Calculated properties

| crystal | space group | case | theory | remark | directionally averaged hole effective mass (harmonic mean) [m_0] |
|---|---|---|---|---|---|
| hexagonal GaCa3AsO3 | P6_3/mmc | - | M11-L | doubtful | 0.936 |
| monoclinic CdRbClBr2 | P2_1/m | - | DFT-r2SCAN | doubtful | 3.372 |
| triclinic Bi3RbCs2Te2SSe3 | P1 | - | r²SCAN+D3(BJ)-ATM | doubtful | 0.861 |
| MgCd2S3 | P3m1 | +3.6% biaxial strain in the (0001) plane | WC | - | 0.419 |